harmonic transition-state theory on r²SCAN+rVV10//rev-vdW-DF2 predicts that SiHCl3* dissociating to SiHCl2* + Cl* on Co/Si-terminated CoSi(100) at 3.2 Me-amd/nm² (1.56 nm² cell, Me-amd: N,N'-dimethylacetamidinate) (remark: the same calculation in rev-vdW-DF2 missed its lab check on clean surfaces' barriers; the layer has a lower arrangement that the search missed; the barrier may be too low, as DFT didn't follow the whole path; the slab's lower magnetic state isn't used) has a log10 of the rate constant of the forward reaction in s⁻¹ at 200 °C of 5.9, a log10 of the rate constant of the forward reaction in s⁻¹ at 300 °C of 7.2, a log10 of the rate constant of the forward reaction in s⁻¹ at 400 °C of 8.1 and a log10 of the reactive sticking probability at 300 °C, assuming no blocking by the layer of -3.9.
HSE06 (relaxed in HSE06) gives an O vacancy in amorphous In-Hf oxide (In:Hf = 5:1) (mean over sites, Fermi level at the conduction band minimum, against ½O2) (remark: a learned potential made the glass; not checked against measurements) a formation energy in charge state +2 of 2.65 eV.
PBEsol on HSE06 geometries predicts that a complex of Li substituting for Zn and Zn on the Ga site in InGaZnO4 [P2/m] (Ga and Zn ordered in rows, charge -1, spin 1/2, about C1 symmetry, nucleus: O with 2 Ga at 1.85 to 1.90 Å and 1 Zn at 1.99 Å, 2.83 Å from the atom with the most spin) has an a_iso(¹⁷O) of -2.55 MHz, an anisotropic ¹⁷O hyperfine coupling constant b (A∥ = a + 2b) of -7.37 MHz, a ¹⁷O CQ of 5.46 MHz and a ∫(ρ↑ − ρ↓) dV over the atom's Voronoi cell of 0.043 electrons.
r²SCAN+rVV10//rev-vdW-DF2 gives the SiH2CH3* → SiHCH3* + H* elementary reaction on Si-terminated ZrSi2 ((021) facet, axes c < a < b) (remark: the same calculation in rev-vdW-DF2 missed its lab check) a barrier height from the adsorbed reactant to the transition state of 0.48 eV.
LDA on r²SCAN+rVV10 geometries gives a thin-film GaN(0001) capacitor (wurtzite phase, VO2-terminated SrVO3(001) electrodes, short-circuited) (8 cation planes thick, cubic perovskite SrVO3 strained to fit the film, abrupt single-domain model) (remark: the same calculation in r2SCAN+rVV10 missed its lab check; an electrode reconstructed; sensitive to spin; a band edge is near the Fermi level in r2SCAN+rVV10, so carriers may spill into the film; includes any change in the interface's bonding) a ΔΦB for electrons (P away from electrode − P toward electrode) of 1.47 eV.
HSE gives an Al atom (bonded to 3 O at 1.73 to 1.74 Å and 1 Cl at 2.18 Å; bonded to the added Cl; 3.9 Å into the amorphous Al2O3 from the interface) at an O vacancy with added Cl (charge +1; 2.1 Å into the amorphous Al2O3 from the interface) in a stack of amorphous Al2O3 on amorphous InGaZnO4 (remark: one small model of the interface; includes a wider rearrangement of the stack) a q_Al (IAO, ground state) of 1.28 e.
rev-vdW-DF2 predicts that the WSSe/WSSe bilayer (AbA BcB, bottom layer Se-W-S, top layer S-W-Se, both read upward) (under a vertical pressure of 4 GPa, sites lettered from the bottom, anions in capitals) (remark: not checked against measurements; sensitive to the choice of valence shells) has an interlayer spacing d (between the facing atomic planes) of 2.691 Å.
HSE06+D3(BJ)//r²SCAN+rVV10 gives a single Zr atom adsorbed on monolayer 1T-SnS2 (remark: the same calculation in r2SCAN+rVV10 missed its lab check on metal adatoms; the program warned about an electronic state; may depend on the cell and k-mesh) an atomic adsorption energy with respect to the isolated atom (negative means binding) of -6.284 eV.
GGA-PBEsol predicts that Pd diffusing interstitially in cubic Y2O3 (path: the lowest for long-range travel, charge 0) (remark: not checked against measurements) has a migration energy barrier of 0.58 eV.
r²SCAN+rVV10 predicts that an Au adatom on Ir(110) (remark: this method missed its lab check on barriers; the program warned about an electronic state; the slab's magnetism may be an artefact) has a minimum activation energy for surface diffusion by hopping of 0.509 eV, a hopping diffusion barrier along the second easiest direction of 0.972 eV and a surface exchange barrier of 1.273 eV.
PBEsol ΔSCF on HSE06 geometries predicts that an O atom (bonded to 3 La at 2.26 to 2.56 Å; 2.4 Å from the defect's centre; 5.3 Å into the amorphous La2O3 from the interface) at an O vacancy (charge +1; spin moment 1 μB; 3.5 Å into the amorphous La2O3 from the interface) in a stack of La2O3 on HfO2 (both amorphous) (remark: atoms' shifts narrowly missed their lab check; one small model of the interface; the mean of any spin-split line) has an O 1s core-level shift with respect to the mean binding energy in the interior of a-La2O3 without the defect of -0.27 eV.
r²SCAN+rVV10 predicts that the etch step *NH2 + *NH → *N + NH3(g) (NH3 forming from NH2 and a neighbouring NH; once the site has reacted with 3 HBr) on bare GaN(10-10) (0.99 nm² cell) (remark: charges from the smooth valence density) has a q_Bader(reacting H) at the TS of 0.46 e.